Computed values

trigonal CsKMoBr6 (space group P312) was studied in r²SCAN with spin–orbit coupling, where its magnetic anisotropy constant equals -2.48 MJ/m³ and its magnetic anisotropy energy equals -5.6 meV per magnetic atom.
tetragonal Sc2Ti2BiSb (space group I4mm) was studied in r²SCAN with spin–orbit coupling, where its magnetic anisotropy constant equals 0.16 MJ/m³ and its magnetic anisotropy energy equals 0.067 meV per magnetic atom.
Within r²SCAN with spin–orbit coupling, tetragonal WMn3Pd12 (space group P4/mmm) is found to have a magnetic anisotropy constant of 0.85 MJ/m³, a magnetic anisotropy energy of 0.42 meV per magnetic atom, a magnetic anisotropy field of 3.1 T, a magnetic hardness parameter of 1.48 and a bound on the energy product of 97 kJ/m³.
monoclinic Co2Zn (space group C2/m) was studied in r²SCAN with spin–orbit coupling, where its magnetic anisotropy constant equals 0.29 MJ/m³, its magnetic anisotropy energy equals 0.031 meV per magnetic atom, its magnetic anisotropy field equals 0.65 T, its magnetic hardness parameter equals 0.54 and its bound on the energy product equals 248 kJ/m³.
tetragonal TaMn3Ni12 (space group P4/mmm) was studied in r²SCAN with spin–orbit coupling, where its magnetic anisotropy constant equals -0.053 MJ/m³ and its magnetic anisotropy energy equals -0.0060 meV per magnetic atom.
Within r²SCAN with spin–orbit coupling, monoclinic V4CSe5 (space group C2/m) is found to have a magnetic anisotropy constant of 0.14 MJ/m³ and a magnetic anisotropy energy of 0.079 meV per magnetic atom.
Within r²SCAN with spin–orbit coupling, rhombohedral MnGeSe3 (space group R-3) is found to have a magnetic anisotropy constant of -1.94 MJ/m³ and a magnetic anisotropy energy of -1.4 meV per magnetic atom.
orthorhombic La2MnIr2 (space group Immm) was studied in r²SCAN with spin–orbit coupling, where its magnetic anisotropy constant equals 0.55 MJ/m³ and its magnetic anisotropy energy equals 0.38 meV per magnetic atom.
Li3TiV2O6 (space group P-1) was studied in r²SCAN with spin–orbit coupling, where its magnetic anisotropy constant equals 0.038 MJ/m³ and its magnetic anisotropy energy equals 0.013 meV per magnetic atom.
Within r²SCAN with spin–orbit coupling, Fe3Ni (space group P4/mmm) is found to have a magnetic anisotropy constant of -0.22 MJ/m³ and a magnetic anisotropy energy of -0.016 meV per magnetic atom.
tetragonal Y2MnIr4P3 (space group P-4m2) was studied in r²SCAN with spin–orbit coupling, where its magnetic anisotropy constant equals 4.64 MJ/m³ and its magnetic anisotropy energy equals 4.7 meV per magnetic atom.
Within r²SCAN with spin–orbit coupling, Fe2MnGa (space group I4/mmm) is found to have a magnetic anisotropy constant of -2.18 MJ/m³ and a magnetic anisotropy energy of -0.23 meV per magnetic atom.
Within r²SCAN with spin–orbit coupling, orthorhombic Cr2Ni6Rh (space group Fmmm) is found to have a magnetic anisotropy constant of 0.039 MJ/m³ and a magnetic anisotropy energy of 0.0042 meV per magnetic atom.
Within r²SCAN with spin–orbit coupling, orthorhombic MgZr5Co6 (space group Immm) is found to have a magnetic anisotropy constant of 0.014 MJ/m³ and a magnetic anisotropy energy of 0.0028 meV per magnetic atom.
monoclinic FeCo (space group C2/m) was studied in r²SCAN with spin–orbit coupling, where its magnetic anisotropy constant equals 0.070 MJ/m³, its magnetic anisotropy energy equals 0.0050 meV per magnetic atom, its magnetic anisotropy field equals 0.073 T and its bound on the energy product equals 136 kJ/m³. When Fe0.5Co0.5 (alloy) is measured, the magnetic anisotropy constant is -0.0068 MJ/m³ (293 K, K1).
Within r²SCAN with spin–orbit coupling, cubic Rh2CrAl (space group Fm-3m) is found to have a magnetic anisotropy constant of -1.34 MJ/m³ and a magnetic anisotropy energy of -0.45 meV per magnetic atom.